Pb3STe2 [#63] was studied in r2SCAN+rVV10 (remark: doubtful: it includes the strain energy of another functional's geometry), where its energy relative to the I4/mmm ordering equals -3.523 meV per atom.